clean Ru(0001) surface, surface Ru atom (bonded to 9 Ru, and to C and Hf of the adsorbate; 0.1 Å above the adsorbate-free surface's top heavy atom) beside intact adsorbed HfCp2Cl2, adsorption density 0.99 nm⁻² by r2SCAN+rVV10 (remark: partly dissociated, with a bond stretched by over 18%) => shortest Ru-Ru bond distance 2.63 Å, longest Ru–Ru bond 2.76 Å, Ru–C bond length to the adsorbate 2.21 Å, Ru–Hf bond length to the adsorbate 3.01 Å